First-principles data

GGA-PBEsol gives NiSeS (#198) a volume of 15.2 Å³/atom.

GGA-PBEsol predicts that the cesium lithium aluminum chloride Cs$_2$LiAlCl$_6$ (#164) has an elastic constant C13 of 2.42 GPa, an elastic constant C33 of 40.60 GPa, an elastic constant C44 of 3.50 GPa and a Poisson's ratio (Hill average) of 0.277.

PBEsol+D3 predicts that CuAg$_3$Zn$_2$Sn$_2$S$_8$ (#1) (remark: doubtful: it includes the strain energy of another functional's geometry) has an energy of mixing from Cu2ZnSnS4 and Ag2ZnSnS4 in the Pmc21 structure of -0.541 meV/atom.

HSE predicts that the chromium silver sulfide CrAg$_3$S$_4$ (#42) has a calculated band gap of 0.00 eV.

HSE12 gives YScCu$_2$Ga$_2$ intermetallic (#164) a calculated band gap of 0.00 eV.

HSE predicts that the FrAt(110) surface (#221) (slab thickness = 13.2 Å) has an electron affinity of 2.02 eV.

GGA-PBEsol predicts that Rh substituting for Co in CoCuO3 (R-3) (1 in 8) (remark: doubtful: the cells may be in different spin or electronic states, so their differences needn't come from the stated change) has a net spin moment of the cell of 0.175 μB.

r²SCAN predicts that a Cu substitutional on Co (CuCo) in W$_2$IrCo intermetallic (#123) (1/8 substitution) has a density of states within about 0.4 eV of the Fermi level of 0.517 states/eV per atom.

BLYP predicts that the strontium iron cobalt silicide SrFeCoSi$_2$ (#119) (remark: doubtful: it includes the strain energy of another functional's geometry) has a formation energy of -0.38 eV/atom.

CHGNet 0.3.0 (machine-learned potential) predicts that ordered SnS$_{0.2}$Se$_{0.8}$ (#139) has a volume of 27.3 Å³/atom.

HSE predicts that a Pt substitutional on Ca (PtCa) in CaGeO$_3$ perovskite (#62) (1/8 substitution) has a calculated widest gap near the Fermi level of 2.162 eV and a calculated gap between filled and empty levels of 2.162 eV.

GGA-PBEsol predicts that FeSc$_2$SiGe (#44) has a density of states within about 0.4 eV of the Fermi level of 0.727 states/eV per atom and an energy of mixing from FeSc2Si2 and FeSc2Ge2 in the Immm structure of 1.167 meV/atom.